With r2SCAN, we obtain for a Ga vacancy near the interface of SiO2 on the polar faces of Al0.25Ga0.75N (3.9 Å into the Al0.25Ga0.75N from interface 2, the N face, (000-1), of Al0.25Ga0.75N against SiO2, at a site bonded to 4 N) (remark: one site in one model; the defect moves or rebonds away from this site; the same calculation in HSE06 missed its lab check) a +2/0 CTL relative to the Al0.25Ga0.75N VBM of 0.62 eV.
With r2SCAN, we obtain for an N vacancy near the interface of Si3N4 on the polar faces of Al0.25Ga0.75N (3.9 Å into the Al0.25Ga0.75N from interface 1, the metal face, (0001), of Al0.25Ga0.75N against Si3N4) (remark: one site in one model; a metastable level in HSE06; the same calculation in HSE06 missed its lab check) a +3/+2 CTL relative to the Al0.25Ga0.75N VBM of 0.09 eV and a +2/+1 CTL relative to the Al0.25Ga0.75N VBM of 0.06 eV.
With r2SCAN, we obtain for the oxygen-vacancy–nitrogen complex near the interface of Al2O3-capped Al0.25Ga0.75N(0001) (1.1 Å into the amorphous Al2O3 from interface 2, the N face, (000-1), of Al0.25Ga0.75N against Al2O3) (remark: one site in one model; the same calculation in HSE06 missed its lab check) a +1/0 CTL relative to the Al0.25Ga0.75N VBM of 0.17 eV and a 0/-1 CTL relative to the Al0.25Ga0.75N VBM of 1.64 eV.